Calculated properties

crystal & case & theory & remark & C$_{11}$ (2D, monolayer) [N/m] & C$_{12}$ (2D, monolayer) [N/m] \\
\hline
bilayer GaS (parallel, AbbA BccB → AbbA CaaC sliding) & biaxial strain of -2%, stacking sequence read from the bottom up, capital letters denote anions & r²SCAN+rVV10 & not checked against measurements & 108.8 & 31.2 \\